DFT results

Crystal  Symmetry  Case  Functional  Result
LuCdF5 (lutetium cadmium fluoride)  P21/c  -  PBE0  formation energy per atom -3.39 eV per atom
Ba(O2)3  C2/c  -  r²SCAN  volume per atom 16.3 Å^3/atom
MgFe2As2 (magnesium iron arsenide)  P-4m2  -  r²SCAN  mass density 4.77 g/cm^3; E_compound − E_competing phases 97 meV/atom; cohesive energy per atom 3.58 eV per atom
Sn4MoO11  P-1  (100) surface  r²SCAN  E_vac − E_VBM 7.81 eV
KSbO2  C2/c  -  r2SCAN+rVV10  total magnetic moment per atom 0.00 Bohr magnetons per atom
Ni7O8  Fm-3m  double counting: following, bands: r2scan, kelvin: 600, wavelength: 633  r2SCAN+DMFT at 600 K with no U on the anions, paramagnetic, at long wavelengths  long-wavelength refractive index from DMFT 2.61
NbVO5 (niobium vanadium oxide)  P21/c  -  r2SCAN+U, of the electrons alone, at long wavelengths  optical birefringence 0.046; index of refraction 2.194
BiInSnGeTe6  R3  temperature: 300  r2SCAN+rVV10  κL,c(300 K) from DFT (r2SCAN) + phonon BTE 0.73 W m-1 K-1